Formula & Space group & System & Method & Remark & Result & observed \\
\hline
Co3Nb & No. 166 & - & r2SCAN meta-GGA & - & formation enthalpy -0.01 eV atom⁻¹ & Co3Nb (phase not stated): formation enthalpy = -14.1 kcal/mol (298 K) \\
In3Ga3S8 & Imm2 & - & HSE06 hybrid DFT & - & DOS near EF (about ±0.4 eV) 0.246 states/eV per atom & - \\
Pd8Te & - & (110) slab, approx. thickness 12 Å, Cu instead of the outermost Pd & r2SCAN meta-GGA & - & DOS near EF (about ±0.2 eV) 0.471 states/eV per atom & - \\
geikielite (TiMgO3) & - & Pd at the Mg position (PdMg), 1 of 8 replaced & MS1 & - & total magnetic moment per cell 2 Bohr magnetons; maximum site-projected spin moment 1.290 Bohr magnetons & - \\
Y8As3PS3 & No. 166 & - & r2SCAN meta-GGA & - & DOS near EF (about ±0.4 eV) 0.353 states/eV per atom & - \\
Zn2Hg3Cd2Te7 & No. 8 & neutral Te monovacancy (VTe) (site 3 of 7), relative to the pure elements, supercell of 42 atoms & DFT-LDA & doubtful: it includes the strain energy of another functional's geometry & energy of formation 2.19 eV & - \\
Al3Pt2 & No. 164 & Na at the Pt position (NaPt), 1 of 18 replaced & OFR2 & doubtful: it includes the strain energy of another functional's geometry & substitution energy 4.14 eV & - \\
ZrTiN2 & I41/amd & (001) surface, 6.6 Å film & r2SCAN meta-GGA & - & work function Φ 2.37 eV & - \\
Al3TiZr2 & No. 194 & (10-10) surface, 14.0-Å-thick slab & PET-MAD-S 1.6 (machine-learned potential) & - & surface energy σ 1.80 J/m2 & - \\
V3TiC2Ge2 & No. 156 & Al at the Ge position (Al_{Ge}) (6-fold site), 1 of 8 replaced & HSE06 hybrid DFT & - & DOS near EF (about ±0.4 eV) 0.394 states/eV per atom & - \\
SnGe3 & P2/m & (100) surface, 13.6 Å film, hydrogen-capped & DFT (PBEsol) & doubtful: a label or description may not fit the structure that was computed & work function Φ 4.37 eV & - \\
PtKO6I & No. 149 & (11-20) surface, 5.2-Å-thick slab & MACE-MPA-0 (machine-learned potential) & - & surface energy σ 0.76 J/m2 & - \\